First-principles data

We ran HISS on CaTl2Bi2 [#194] and found that its volume is 35.7 Å3/atom.